Computed values

| Formula | Space group | Case | Method | Remark | E$_{vac}$ − E$_{F}$ [eV] |
|---|---|---|---|---|---|
| rhombohedral ordered Sn$_{0.25}$Ge$_{0.75}$ | R$\bar{3}$ | (11$\bar{2}$0) surface, 15.5 Å thick film | r2SCAN | - | 4.65 |
| orthorhombic InNi$_{5}$ | Cmmm | (100) surface, 7.3 Å thick film | PBEsol | - | 4.81 |
| tetragonal PdSrSb | I4$_{1}$md | (100) surface, 4.5 Å thick film | r2SCAN+SOC | - | 3.10 |
| tetragonal ZnCo$_{2}$Sc$_{3}$ | P4/mmm | (101) surface, 11.8 Å thick film | r2SCAN | - | 3.56 |
| cubic IrMnTiGe | F$\bar{4}$3m | (110) surface, 4.2 Å thick film | PBEsol | doubtful | 4.35 |
| tetragonal AlIr$_{2}$TiY | I$\bar{4}$m2 | (100) surface, 4.0 Å thick film | HSE06 | - | 3.79 |
| tetragonal Au$_{8}$Ni | I4/mmm | (001) surface, 6.0 Å thick film | PBEsol | doubtful | 5.22 |
| AgNbZr$_{2}$ | - | (110)-oriented film, approx. thickness 7 Å, Cd instead of the outermost Ag | LDA | - | 4.01 |
| orthorhombic AlPd$_{2}$Sr | Pmmn | (100) surface, 8.6 Å thick film | HSE06 | - | 3.37 |
| Au3In5Sb | Imm2 | (010) surface, 13.9 Å film | GAM | - | 4.00 |
| La2PdAl2 | C2/m | (001) surface, 9.2 Å film | OFR2 | doubtful: the cells may differ in a second way, such as a distortion that only some of them made, so their differences needn't come from the stated change | 2.85 |
| Co$_{2}$IrW | - | (010)-oriented film, film thickness ca. 9 Å, Miller–Bravais indices {10-10} in the underlying hexagonal lattice | PBEsol | - | 5.16 |
| hexagonal NiCo$_{5}$ | P$\bar{6}$2m | (10$\bar{1}$0) surface, 14.8 Å thick film | PBEsol | - | 4.51 |
| Ga$_{2}$Fe$_{2}$S$_{5}$ | - | Cr incorporated on the Fe sublattice ($\mathrm{Cr_{Fe}}$) in a sheet, 1-in-8 replacement | r2SCAN | not the ground state; doubtful | 4.24 |
| cubic FeRuTaSc | F$\bar{4}$3m | (110) surface, 4.4 Å thick film | r2SCAN | - | 4.02 |
| MgSc3In | Cmcm | (001) surface, 9.3 Å film | r2SCAN | - | 3.61 |
| BaCa2Mg | - | (110) film, about 12 Å thick (on the ordered crystal's own axes), with Li for the outermost Ca | HSE06 | - | 2.61 |
| tetragonal B$_{3}$N$_{2}$As | I$\bar{4}$m2 | (100) surface, 7.1 Å thick film | r2SCAN | doubtful | 3.95 |
| monoclinic ordered InP$_{0.5}$Sb$_{0.5}$ | P2$_{1}$/m | (001) surface, 10.8 Å thick film | HSE06 | doubtful | 4.09 |
| rhombohedral Mo$_{2}$Ti$_{3}$ | R$\bar{3}$m | (0001) surface, 13.7 Å thick film | N12 | - | 3.34 |
| tetragonal Sn$_{3}$ZnMg$_{4}$ | P4/mmm | (110) surface, 11.3 Å thick film | rev-vdW-DF2 | - | 4.13 |
| rhombohedral Y$_{5}$N | R$\bar{3}$m | (11$\bar{2}$0) surface, 5.2 Å thick film | WC | - | 2.19 |
| orthorhombic PdCrAs | Pnma | (010) surface, 3.8 Å thick film | HSE06 | - | 4.63 |
| monoclinic Sn$_{2}$GaIn$_{6}$ | C2/m | (001) surface, 10.1 Å thick film | r2SCAN | doubtful | 3.87 |